Simulation summary

Q: What does LAK with a full core hole on r²SCAN geometries give for an O atom (of a hydroxyl; neighbours Zn at 2.06 Å (which has 4 O), In at 2.28 Å (5 O), In at 2.38 Å (5 O); H at 0.981 Å; 0.98 Å from the defect) at interstitial H (charge +1; as a hydroxyl; nearest metals Zn at 2.4 Å, In at 2.7 Å, In at 2.7 Å, Zn at 2.9 Å and Zn at 3.0 Å) in amorphous In-Ga-Zn-O (In:Ga:Zn = 2:1:3) (remark: such values missed their lab check; a learned potential made the glass)?
A: The chemical shift of the O K absorption edge onset vs. the same atom with the defect absent is 1.78 eV and the shift of the intensity-weighted mean energy of the O K-edge absorption vs. the same atom with the defect absent is 0.63 eV.

Task: estimate the r²SCAN+rVV10 result for initially bare hexagonal La2O3(0001) after adsorption of 5.8 HBr per nm² (1.20 nm² surface cell) (remark: a rebuilt layer, which a real surface needn't reach).
Answer: initial mean Bader charge of surface La later bonded to 2 added Br 2.09 e, mean Bader charge of surface La bonded to 2 added Br, after modification 2.10 e, mean d(La–O) of intact back bonds, pre-modification, surface La receiving 2 added Br 2.516 angstrom and mean interatomic distance along intact La–O back bonds in the modified surface, for surface La binding 2 added Br 2.551 angstrom

Task: estimate the PBEsol ΔSCF on r²SCAN+rVV10 geometries result for an O atom (in ClMoO2; bonded to Mo, and to 2 Ni of the surface) of reacted MoO2Cl2 (split into ClMoO2 (on Ni) and Cl (on Ni)) on bare Ni(111) surface (adsorption density 1.20 nm⁻²) (remark: its lab check passed, but had no case like this; other products may be lower).
Answer: O 1s BE (vs. EF, one-point calibration to experiment) 530.50 eV

Task: estimate the r²SCAN+rVV10//rev-vdW-DF2 result for the reaction Ni(CO)4* → Ni(CO)3* + CO* on Si-terminated NiSi2(111) precovered with 5.2 CO per nm² (1.15 nm² cell) (remark: the same calculation in rev-vdW-DF2 missed its lab check on clean surfaces' barriers; the surface itself rearranges).
Answer: energy barrier for the surface reaction from the adsorbed initial state 0.53 eV and change in apparent activation energy relative to the clean surface, both measured from the gas phase -0.04 eV

Task: estimate the PBEsol on r²SCAN geometries result for nickel interstitial in amorphous La2O3 (averaged over cells with only the lowest-energy site of each counted) (remark: not checked against measurements; a learned potential made the glass; this method may prefer other sites).
Answer: (3+/2+) triple donor level above the valence band 0.45 eV and (2+/+) double donor level above the valence band 1.25 eV

Q: What does r²SCAN+rVV10 give for the band of the Si-N stretch of NH bonded to two Si (mixed with the Si-N stretch of NH2 bonded to Si; one mode per cell) at the reacting site after the step N-H* + Hf(NMe2)4 → N-Hf(NMe2)3* + HNMe2 on amorphous Si3N4 with 4.3 NH2/nm² and 4.3 NH/nm² (cell area 1.2 nm²) (remark: one small patch, and a learned potential made the glass; the product may have lower forms)?
A: The mean bond distance of the stretching bonds is 1.716 angstrom, the k∥ (Cartesian, interatomic, along the bond) is 20.1 eV/Å² and the weight of the assigned motion in the band is 48 %.

Task: estimate the r²SCAN+rVV10 result for a surface Al atom (bonded to 3 O, and to F of the adsorbate; 1.7 Å below the adsorbate-free surface's top heavy atom) beside reacted HF (split into F (on Al) and H2O (with OH from the slab, with no bond to the surface)) on hydroxylated α-Al2O3(0001), with 5.1 terminal OH and 5.1 bridging OH per nm² (coverage 0.73 per nm²) (remark: other products may be lower).
Answer: smallest bond length d(Al–O) 1.73 angstrom, maximum Al–O bond length 1.83 angstrom and aluminum–fluorine bond distance to the adsorbate 1.68 angstrom

Q: What does PBEsol ΔSCF on r²SCAN+rVV10 geometries give for a surface Ti atom (bonded to 5 N, and to In of the adsorbate; 0.1 Å below the adsorbate-free surface's top heavy atom; one of 2 alike) beside the adsorbed product of the step InMe2* → InMe* + Me* (earlier: InMe3 dissociates at its bond to Me) on bare TiN(100) (coverage 0.86 per nm²) (remark: its lab check passed, but had no case like this; the program warned about the relaxation's electronic state; the product may have lower forms)?
A: The XPS chemical shift of Ti 2p3/2 from the substrate component is -0.06 eV.

Q: What does harmonic transition-state theory on rev-vdW-DF2 give for the reaction Co(CH2CHCH2)(CO)3* → Co(CO)3* + CH2CHCH2* on Si-terminated CoSi2(111) precovered with 6.1 I per nm² (1.49 nm² cell) (remark: this method missed its lab check on clean surfaces' barriers; the barrier may be far too high, as the path may not begin at the reactant's lowest pose; the layer rearranges into a higher form than its reference, and a lower one may exist; the search may have missed a lower arrangement of the layer; a lower path may have been missed; may be too fast, as any rise to the separated fragments isn't counted)?
A: The base-10 logarithm of the forward reaction rate constant in s⁻¹ at 200 °C is -6.2, the base-10 logarithm of the forward reaction rate constant in s⁻¹ at 300 °C is -3.1, the base-10 logarithm of the forward reaction rate constant in s⁻¹ at 400 °C is -0.9 and the decadic logarithm of the reactive sticking coefficient at 300 °C in the absence of blocking by the layer is -16.8.

Task: estimate the PBE0-D3(BJ)//ωB97X-D3(BJ) result for the gas-phase dissociation MnCp(CO)(NCMe) → MnCp(NCMe) + CO (NCMe: acetonitrile) (remark: not checked against measurements; a ground state's spin is unsure).
Answer: D_0 0.29 eV

Task: estimate the HSE06 on r²SCAN geometries result for an In atom (bonded to 5 O; 3.51 Å from the defect) at an O vacancy (charge 0; the missing O was bonded to 4 Zn; nearest metals Zn at 1.2 Å, Zn at 1.5 Å, Zn at 2.6 Å, Zn at 3.0 Å and Zn at 3.0 Å) in a-InZnO (In:Zn = 1:3) (remark: such values missed their lab check, which had only other elements; a learned potential made the glass; it may ionize in a larger cell; includes a lasting rearrangement of the glass).
Answer: ¹¹⁵In nuclear quadrupole coupling constant (C_Q) -106 MHz

Task: estimate the GGA-PBEsol result for the band of the rock of CH3 bonded to C (mixed with the Hf-O stretch of O bonded to C and Hf; the 3rd highest in wavenumber of 3 such; one mode per cell) at the reacting site after the step O-HfCl3* + iPrOH → O-HfCl2(OiPr)* + HCl (earlier: HfCl4 binds at O-H and loses Cl as HCl) on α-cristobalite SiO2(101) with a single-silanol density of 4.9 nm⁻² (cell area 1.6 nm²) (remark: such values missed their lab check in r2SCAN+rVV10; another conformer than in r2SCAN+rVV10; the product may have lower forms).
Answer: ω_harm 550 cm^-1